First-principles data

At the PBE+D3(BJ) level, a two-dimensional (2D) nanosheet of InGaSSe in R3m (3 layers) shows a mean distance to the nearest neighbour of 2.508 Å, a height between the outermost atoms of 21.03 Å and a mean spacing of the layers of 8.006 Å.

At the AM05 level, a W atom occupying an In lattice site (W_In) (site 3 of 3) in ordered In1.5Ga0.5O3 in R3 (1 in 12) (remark: doubtful: it includes the strain energy of another functional's geometry) shows a substitution energy of 1.01 eV.